Task: estimate the r²SCAN result for VSn2 on AlGaN2(0001).
Answer: interface energy 1.31 J/m²

Task: estimate the r²SCAN result for the TaAl<sub>3</sub>/4H-SiC(000-1) contact.
Answer: interface energy 1.68 J/m²

Task: estimate the r²SCAN result for the ScNi/AlN(000-1) contact.
Answer: interface energy 1.42 J/m²

Q: What does r²SCAN give for YPt2 on 6H-SiC(0001)?
A: The interface energy is 1.25 J/m².

Task: estimate the r²SCAN result for the NiSi/Si(110) contact, with Ca segregated at the interface.
Answer: interface energy 0.95 J/m²

Task: estimate the r²SCAN result for the V<sub>3</sub>Rh/GaP(001) contact.
Answer: interface energy 0.14 J/m²

Q: What does r²SCAN give for the LaZn/Si(001) contact?
A: The interface energy is -0.52 J/m².

Task: estimate the r²SCAN result for the Y<sub>3</sub>Ge<sub>5</sub>/InAlP<sub>2</sub>(001) contact.
Answer: interface energy -0.29 J/m²